- elementary step CCO* + * → CO* + C* on Rh(111): harmonic transition-state theory on rev-vdW-DF2 (remark: this method missed its lab check on barriers) base-10 logarithm of the forward reaction rate constant in s⁻¹ at 200 °C 7.6, base-10 logarithm of the forward reaction rate constant in s⁻¹ at 300 °C 8.4, base-10 logarithm of the forward reaction rate constant in s⁻¹ at 400 °C 9.1, log10 of the reverse rate coefficient in s⁻¹ per surface site at 300 °C, for unit coverages of the reacting species 2.0
- Hf₀.₅Zr₀.₅O₂:Be (Pca2₁, 3.12% cation-site substitution, 1.56% of O sites vacant for charge balance), coherently strained (001) film, 0% biaxial, disorder represented by one Zr₁₆Hf₁₅BeO₆₃ quasirandom cell, single ferroelectric domain, 1-axis long, 3-axis parallel to the fluorite-referenced polarization: GGA-PBEsol (remark: not checked against measurements) effective piezoelectric coefficient d33,f of a clamped film along the film normal -3.67 pm/V
- gas-phase dissociative electron attachment e⁻ + ZnCl(dmae) → Zn(dmae) + Cl⁻, dmae: 2-dimethylaminoethoxo: ωB97M-V//ωB97X-D3(BJ) (remark: not checked against measurements) reaction threshold energy from thermochemistry at 0 K 1.15 eV
- SiO₂ (space group P3₁21, trigonal), alpha-quartz form, loaded perpendicular to (101̄0), transverse cell dimensions held constant: r²SCAN in-plane normal stress component parallel to [1̄21̄0] at the stress maximum (positive if tensile) 6.96 GPa, in-plane normal stress component orthogonal to [1̄21̄0] at the stress maximum (positive if tensile) 14.3 GPa, minimum Si–O distance at maximum stress among atoms that are neighbors in the unstrained crystal 1.63 Å, length of the longest original Si–O bond at the stress maximum 1.85 Å